Simulation summary

## Ca₆S₅ (010) in C2/m, no. 12, 6.0 Å film
PET-MAD-S 1.6+D3(BJ) (machine-learned potential) results
surface energy: 1.26 J/m²

## post-perovskite magnesium metasilicate, chromium substitutional on silicon, 25% Cr
DFT-PBEsol results
total spin magnetic moment of the cell: 2 μ_B
maximum site-projected spin moment: 1.735 μ_B

## Ru₃RhCo₃ in R3m, no. 160
DFT-PBEsol results
remark: without LO-TO splitting
ω_max(Γ): 273 cm^-1

## LaPt4Zn6 in P-6m2, Au substituting for Zn (11-fold site), 1 in 18
r2SCAN+SOC results
remark: doubtful: it includes the strain energy of another functional's geometry
energy of substitution: 0.67 eV